Calculated properties

Formula	Symmetry	Method	Mixing energy relative to Ti₂CTe₂ and Ti₂CSe₂ in the I4/mmm structure [meV/atom]
C₂Se₃TeTi₄	Amm2	optB88-vdW	-5.480